DFT results

With PBEsol, we obtain for rock-salt GaN (Fm-3m) an energy relative to the wurtzite structure of 437.2 meV/atom. With PET-OMat-S+D3(BJ) (machine-learned potential), we obtain for wurtzite magnesium telluride (P63mc, hexagonal) (Cmc21 symmetry before relaxation) an energy relative to the wurtzite structure of 0.11 meV/atom. With LDA, we obtain for zinc oxide (P63/mmc, hexagonal) an energy relative to the wurtzite structure of 296.7 meV/atom. With PBE, we obtain for delta-tungsten mononitride (remark: doubtful: it includes the strain energy of another functional's geometry) an energy relative to the wurtzite structure of -6.18 meV/atom. Calculations on aluminum antimonide (F-43m, cubic) with PBE+D4 yield an energy relative to the wurtzite structure of -6.81 meV/atom. With PBE, we obtain for BN (F-43m) (remark: doubtful: it includes the strain energy of another functional's geometry) an energy relative to the wurtzite structure of -17.29 meV/atom. With PBE, we obtain for zinc-blende gallium phosphide (remark: doubtful: it includes the strain energy of another functional's geometry) an energy relative to the wurtzite structure of -9.91 meV/atom. Calculations on cubic gallium arsenide with PBEsol (remark: doubtful: it includes the strain energy of another functional's geometry) yield an energy relative to the wurtzite structure of -12.04 meV/atom. With SCAN, we obtain for WC-type tantalum nitride (remark: doubtful: it includes the strain energy of another functional's geometry) an energy relative to the wurtzite structure of -423.5 meV/atom. With LDA, we obtain for zinc-blende ZnSe (F-43m) (remark: doubtful: it includes the strain energy of another functional's geometry) an energy relative to the wurtzite structure of -5.53 meV/atom. Calculations on B1 cadmium sulfide with PBE+D3 yield an energy relative to the wurtzite structure of 88.55 meV/atom. Calculations on beryllium oxide (Fm-3m, cubic) with PW91 (remark: doubtful: it includes the strain energy of another functional's geometry) yield an energy relative to the wurtzite structure of 336.4 meV/atom. With MACE-MPA-0 (machine-learned potential), we obtain for mercury telluride (P63/mmc, hexagonal) an energy relative to the wurtzite structure of 201.8 meV/atom. Calculations on beryllium telluride (F-43m, cubic) with PBE yield an energy relative to the wurtzite structure of -1.74 meV/atom. With TPSS, we obtain for InN (F-43m) an energy relative to the wurtzite structure of 12.14 meV/atom. Calculations on B3 magnesium oxide with LDA (remark: doubtful: it includes the strain energy of another functional's geometry) yield an energy relative to the wurtzite structure of 36.23 meV/atom. Calculations on AlN (F-43m) with MACE-MPA-0 (machine-learned potential) yield an energy relative to the wurtzite structure of 10.72 meV/atom. With PET-OMAD-S (machine-learned potential), we obtain for B1 aluminum phosphide an energy relative to the wurtzite structure of 198.0 meV/atom. With PBE, we obtain for zinc-blende cadmium selenide (F-43m, cubic) (remark: doubtful: it includes the strain energy of another functional's geometry) an energy relative to the wurtzite structure of -1.51 meV/atom. With PET-OMat-S (machine-learned potential), we obtain for boron phosphide (P63/mmc, hexagonal) an energy relative to the wurtzite structure of 1222 meV/atom. Calculations on SiGe (Pm, monoclinic) with PBE yield an energy relative to the wurtzite structure of -20.64 meV/atom. With r2SCAN, we obtain for 4H-ZnS (P63mc) (started as P63mc (form 2)) an energy relative to the wurtzite structure of -1.35 meV/atom. With PBEsol, we obtain for zinc-blende indium arsenide (remark: doubtful: it includes the strain energy of another functional's geometry) an energy relative to the wurtzite structure of -8.47 meV/atom. Calculations on InSb (Cmcm) with PET-MAD-S 1.6 (machine-learned potential) yield an energy relative to the wurtzite structure of 183.2 meV/atom.